r2SCAN+rVV10 run on aminated monoclinic HfO2(001), with 3.8 bridging NH2 and 3.8 bridging OH per nm², surface O atom (bonded to Hf, and to C of the adsorbate; accepting an H bond from O; 0.6 Å above the adsorbate-free surface's top heavy atom) beside reacted hexafluorobutadiene (split into C4F5 (on O) and F (on Hf)), coverage 0.95 per nm² (remark: the surface is metastable, as it has a lower form; other products may be lower) finished: bond distance R(O–Hf) = 2.15 angstrom, O–C(ads) bond length = 1.34 angstrom, H···A hydrogen-bond length (accepted from O) = 1.78 angstrom